Calculated properties

DFT-r2SCAN predicts that CoAl (cobalt aluminide) (#221) (triaxial tension, σ1 = σ2 = σ3) (remark: run without spin, though a magnetic state lies lower at the highest stress) has a stiffness of the softest long-wavelength acoustic wave (at 12% mean linear strain) of 28.3 GPa. ωB97M-V/SMD//B3LYP-D4 with 12 explicit outer waters and a learned potential's vibrations predicts that the aqueous conversion of [Sc(C6H4O2)(OH)(H2O)3] (octahedral, singlet, ligand bound by 2 phenolic O) to [Sc(C6H4O2)(OH)(H2O)4] (pentagonal bipyramidal, singlet, ligand bound by 2 phenolic O) (balanced by liquid water; ligand, in any protonation state: catecholate) (remark: not checked against measurements; unsure by about 10 kJ/mol) has a standard Gibbs energy change at 25 °C of 4.0 kJ/mol. RPBE predicts that migration of the Cu_Ta–Vac_Ta pair in B1 tantalum carbide (path: the lowest for long-range travel) (remark: a rival form or path lies close; not checked against measurements) has a migration volume (positive if pressure raises the barrier) of 7.7 Å³, a slope of the migration barrier with tensile biaxial strain in the (001) plane (minimum over orientations) of -248 meV/%, a slope of the migration barrier with tensile biaxial strain in the (001) plane (maximum over orientations) of -242 meV/%, a slope of the migration barrier with tensile strain under uniaxial stress along [100] (minimum over orientations) of -105 meV/% and a slope of the migration barrier with tensile strain under uniaxial stress along [100] (maximum over orientations) of -101 meV/%. LAK on r2SCAN geometries gives a Ga atom (bonded to 5 O; 3.78 Å from the defect) at an O vacancy holding one H (charge -1; as H on metal; the missing O was bonded to 1 In and 2 Ga; nearest metals Ga at 1.3 Å, Ga at 1.8 Å, In at 2.4 Å, Ga at 3.1 Å and Ga at 3.6 Å) in amorphous indium gallium oxide with an atomic In:Ga ratio of 1:5 (remark: such values missed their lab check; a learned potential made the glass; the structure isn't a minimum in HSE06; it may ionize in a larger cell; metals trap two of the electrons, and in HSE06 such forms are almost never as stable as charge +1) a quadrupole coupling C_Q of ⁷¹Ga of 9.4 MHz. RPBE//rev-vdW-DF2 gives the reaction Rh(acac)(CO)2* → Rh(acac)(CO)* + CO* on Rh(211) precovered with 7.3 CO per nm² (1.78 nm² cell, acac: acetylacetonate) (remark: the reactant is unbound in this method, so this means little) an activation barrier from the adsorbed reactant of 0.07 eV. HSE06 on r2SCAN geometries gives As-site Ge at the 90° B-core Shockley partial in BAs (boron arsenide) (#216) (Burgers vector 1/6⟨112⟩, line along ⟨110⟩, glide plane (111), core structure: glide set, with the double-period reconstruction, one defect per 13.5 Å of line) (remark: not checked against measurements) a most stable charge state (at the core, Fermi level at mid-gap) of -1 e and a most stable charge state (in the bulk, Fermi level at mid-gap) of -1 e. r2SCAN on HSE06 geometries predicts that H_i-Vac_Al in θ-alumina (#12) (charge -1, spin 1/2, on the Al site with 4 O at a mean 1.77 Å, about Cs symmetry, nucleus: Al with 4 O at 1.73 to 1.79 Å, 3.19 Å from the atom with the most spin) (remark: the sign means little, as η is near 1) has a quadrupole coupling eQVzz/h of ²⁷Al of -4.95 MHz. r2SCAN+rVV10 predicts that vanadium on Mo's site beside O on Se's site in free-standing monolayer 2H-MoSe2 (remark: not checked against measurements) has a formation energy when neutral (from bcc V, O2 gas, bcc Mo and solid Se) of -1.62 eV. ωB97M-V/SMD//B3LYP-D4 predicts that acid hydrolysis of the Si–N bond of SiF2-NH in the SiF2NH(SiH2NH) ring (silicon nitride cluster model) with H3O⁺ in aqueous solution (reactants plus 3 explicit H2O, etchant conc. 1 M, direct non-adduct route) (remark: this method missed its lab check; rough, as its top isn't a saddle; ωB97M-V's Si-N barriers are far below those from measured etch rates) has a gas-phase electronic part of the Gibbs energy barrier at 25 °C of -45.7 kJ/mol, a continuum solvation part of the Gibbs energy barrier at 25 °C of 27.7 kJ/mol, a zero-point part of the Gibbs energy barrier at 25 °C of 7.8 kJ/mol, a thermal enthalpy part of the Gibbs energy barrier at 25 °C of 0.7 kJ/mol and an entropic (-TΔS) part of the Gibbs energy barrier at 25 °C of 49.8 kJ/mol. PBEsol ΔSCF on r2SCAN+rVV10 geometries predicts that a surface O atom (bonded to 2 Hf, and to Ta of the adsorbate; 0.1 Å above the adsorbate-free surface's top heavy atom) beside reacted TaF5 (split into F4Ta (on Hf and O) and F (on Hf)) on bare monoclinic-phase HfO2 (-111) substrate (surface coverage 0.76 nm⁻²) (remark: its lab check passed, but had no case like this; other products may be lower) has a core-level O 1s binding energy (from the vacuum level of the adsorbate-free surface, calibrated to one measured line) of 535.99 eV and a core-level O 1s binding-energy shift (relative to the substrate's own line) of 0.33 eV. binary-encounter-Bethe (BEB) theory on G0W0 levels//ωB97X-D3(BJ) predicts that gaseous CHF=CF (name: 1,2-difluorovinyl radical) (remark: this method missed its lab check) has a peak total electron-impact ionization cross section of 6.16 Å². r2SCAN+rVV10//rev-vdW-DF2 predicts that CH3N(CH3)CH2C(CH2)O* → CH3N(CH3)CHC(CH2)O* + H* on the Ni/Si-terminated NiSi(010) surface (lattice parameters b < a < c) (remark: the same calculation in rev-vdW-DF2 missed its lab check) has an activation barrier from the adsorbed reactant of 0.80 eV. PBEsol ΔSCF on r2SCAN+rVV10 geometries gives a C atom (in a molecule with no bond to the surface; bonded to 3 H and C) of intact adsorbed HNEtMe on amorphous SiO2 with 4.1 OH groups/nm² (surface coverage 0.69 nm⁻²) (remark: not checked against measurements; one small patch, and a learned potential made the glass; the surface is metastable, as it has a lower form; at best metastable, as a reacted form is lower) a core-level C 1s binding-energy shift (relative to C bonded to 3 H and C in gaseous HNEtMe) of -0.54 eV. LC-ωPBE-D3(BJ)/SMD//B3LYP-D4 with no outer waters gives the aqueous conversion of [As(C2H3O2)2(OH)] (trigonal pyramidal, singlet, ligand bound by 2 carboxyl O) to [As(C2H3O2)2(OH)(H2O)] (seesaw, singlet, ligand bound by 2 carboxyl O) (balanced by liquid water; ligand, in any protonation state: acetate) (remark: not checked against measurements) a standard Gibbs energy change at 25 °C of 27.3 kJ/mol. optB86b-vdW on r2SCAN geometries gives vacancy-mediated niobium diffusion in Ti2AlN (#194) (substitutional on the Al site, paired with V_Al) (remark: the same calculation in r2SCAN missed its lab check) an activation energy of diffusion at a fixed vacancy concentration of 0.84 eV. r2SCAN+rVV10 predicts that an uncharged 180° domain wall in an SnS-type monolayer of SnGeS2 (Ge and S above, Sn and S below) (started on a row with an upper metal, two walls per 6 cells) (remark: not checked against measurements; the wall may be at a saddle, and functionals differ widely) has a wall energy (negative if stripes are preferred) of 150.20 meV/Å and a peak polar displacement between the walls as a share of the uniform layer's of 1.09.